DFT results

α-magnesium sesquicarbide, (001) face, d_slab = 9.3 Å by PET-MAD-S 1.6 (machine-learned potential) → specific surface energy 1.13 J/m2
Ba4Sr2Ca3 in C2/m, No. 12, (010) face, d_slab = 4.7 Å by r2SCAN meta-GGA → specific surface energy 0.37 J/m2
NiAu8 in I4/mmm, (001) surface, 8.0 Å film by EAM (force field) → specific surface energy 1.08 J/m2
HfMoSi4 in P4/mmm, (101) surface, 12.0 Å film by WC (remark: doubtful: it includes the strain energy of another functional's geometry) → specific surface energy 2.07 J/m2
MnAg3S4 in I-42m, No. 121, (100) face, d_slab = 5.6 Å by r2SCAN meta-GGA → specific surface energy 0.47 J/m2
Zr2MnRh in P4/mmm, (110) surface, 6.8 Å film by MACE-MPA-0 (machine-learned potential) → specific surface energy 1.72 J/m2
β-bismuth trifluoride, (100) face, d_slab = 16.3 Å by r2SCAN meta-GGA → specific surface energy 0.57 J/m2
CaLaCo4Ge4 in P4/mmm, No. 123, (101) face, d_slab = 14.8 Å by r2SCAN meta-GGA → specific surface energy 1.52 J/m2